* gas-phase dissociative electron attachment e⁻ + Sc(NEtMe)2(OH) → Sc(NEtMe)(OH) + NEtMe⁻: r²SCAN-D4//ωB97X-D3(BJ) (remark: not checked against measurements) thermodynamic energy threshold E_thr at 0 K 2.96 eV
* gas-phase ion-pair formation e⁻ + PdCp(allyl) → Pd(allyl)⁺ + Cp⁻ + e⁻: CCSD(T)//ωB97X-D3(BJ) (remark: not checked against measurements) thermodynamic energy threshold E_thr at 0 K 7.95 eV
* gas-phase dissociative ionization e⁻ + Y(NEtMe)2(OH) → Y(NEtMe)2 + OH⁺ + 2 e⁻: ωB97M-V//ωB97X-D3(BJ) (remark: not checked against measurements) thermodynamic energy threshold E_thr at 0 K 18.47 eV
* electron-impact dissociative ionization of gaseous HfCl3(hmds) to neutral HfCl3 and a rearranged hmds⁺ cation, with 2 electrons leaving, hmds: bis(trimethylsilyl)amido: r²SCAN-D4//ωB97X-D3(BJ) (remark: not checked against measurements) thermodynamic energy threshold E_thr at 0 K 10.56 eV
* gas-phase dissociative ionization e⁻ + CoCp(C2Me2) → CoCp + MeC≡CMe⁺ + 2 e⁻, C2Me2: 2-butyne: ωB97M-V//ωB97X-D3(BJ) (remark: not checked against measurements; a ground state's spin is unsure) thermodynamic energy threshold E_thr at 0 K 11.12 eV
* gas-phase dissociative ionization e⁻ + P(NMe2) → P + NMe2⁺ (rearranged) + 2 e⁻: ωB97M-V//ωB97X-D3(BJ) (remark: not checked against measurements) thermodynamic energy threshold E_thr at 0 K 8.76 eV
* gas-phase loss of neutral pyridine from BF3(py) on electron-impact ionization, giving BF3⁺ and 2 outgoing electrons, py: pyridine: CCSD(T)//ωB97X-D3(BJ) (remark: not checked against measurements) thermodynamic energy threshold E_thr at 0 K 16.63 eV
* the gas-phase ion-pair formation e⁻ + YCp2H → YCpH⁺ + Cp⁻ + e⁻: PBE0-D3(BJ)//ωB97X-D3(BJ) (remark: not checked against measurements) thermodynamic energy threshold E_thr at 0 K 8.15 eV
* gas-phase dissociative ionization e⁻ + Ti(tBu)(OMe)3 → Ti(tBu)(OMe)2⁺ + OCH3 + 2 e⁻: PBE0-D3(BJ)//ωB97X-D3(BJ) (remark: not checked against measurements) thermodynamic energy threshold E_thr at 0 K 10.22 eV
* gas-phase ion-pair formation e⁻ + TiCl3(hfac) → TiCl3⁺ + hfac⁻ + e⁻, hfac: hexafluoroacetylacetonato: ωB97M-V//ωB97X-D3(BJ) (remark: not checked against measurements) thermodynamic energy threshold E_thr at 0 K 8.69 eV
* the gas-phase dissociative ionization e⁻ + TaCl4Br → TaCl3Br + Cl⁺ + 2 e⁻: CCSD(T)//ωB97X-D3(BJ) (remark: not checked against measurements) thermodynamic energy threshold E_thr at 0 K 16.48 eV
* gas-phase ion-pair formation e⁻ + GeMe3(NiPr2) → GeMe3⁻ + NiPr2⁺ (rearranged) + e⁻: ωB97M-V//ωB97X-D3(BJ) (remark: not checked against measurements) thermodynamic energy threshold E_thr at 0 K 6.51 eV